DFT results

- NbW2MoS8 in Pmm2, orthorhombic, neutral native Nb interstitial, 24 atoms per supercell, pure elements as reference: rSCAN (remark: doubtful: it includes the strain energy of another functional's geometry) formation energy E_f 0.12 eV
- W2Mo3AlN6 in P3m1, trigonal, neutral W vacancy defect (site 2 of 2), 48 atoms per supercell, pure elements as reference: LDA (remark: doubtful: it includes the strain energy of another functional's geometry) formation energy E_f 2.28 eV
- SnSTe in I41md, neutral Te-on-Sn antisite, 24-atom cell, from the pure elements: LAK (remark: doubtful: it includes the strain energy of another functional's geometry) formation energy E_f 0.81 eV
- Gd3Cu3Sb4 in I-43d, cubic, neutral Cu vacancy defect, 40 atoms per supercell, pure elements as reference: MACE-MPA-0 (machine-learned potential) formation energy E_f 0.36 eV
- Mg2Cd2S3Se in Cm, neutral Mg vacancy (next to 3 S and 1 Se), 32-atom cell, from the pure elements: AM05 (remark: doubtful: it includes the strain energy of another functional's geometry) formation energy E_f 5.32 eV
- Cs3GeF7 in P4/mbm, tetragonal, neutral Cs vacancy defect (10-fold site), 44 atoms per supercell, pure elements as reference: r²SCAN formation energy E_f 6.35 eV
- CoNi7 in Fm-3m, neutral Ni vacancy (next to 2 Co and 10 Ni), 32-atom cell, Ni-rich: r²SCAN (remark: doubtful: it includes the strain energy of another functional's geometry) formation energy E_f 1.57 eV
- BaTiRhP2 in I-4m2, neutral Ti vacancy, 25-atom cell, from the pure elements: PET-OMAD-S (machine-learned potential) formation energy E_f 2.54 eV